First-principles data

With ωB97M-V//r2SCAN+rVV10, we obtain for tetrakis(dimethylamido)hafnium adsorbed on a full inhibitor layer of HCOOH (bound by HCOOH + OH* → CHO2* + H2O; 6.7 per nm²) on a-HfO2 with an OH site density of 6.7 sites/nm² (surface cell area 1.19 nm²) (remark: not checked against measurements; one patch of a glass that a learned potential made) an adsorption energy for molecular (undissociated) adsorption, negative if favourable of -1.39 eV.